Computed values

Mg4Rh2SnGe (P-6m2) was studied in r2SCAN meta-GGA, where its width of the hyperbolic frequency range equals 0.58 eV and its average interband ε₂ between 800 and 2500 nm equals 18.